crystal, space group, functional, net spin moment [Bohr magnetons per atom]
GeRb₃Te₃, C2/m, PBE, 0.00
Rh8Hg3Zn3Sn2, Pm-3m, r2SCAN, 0.00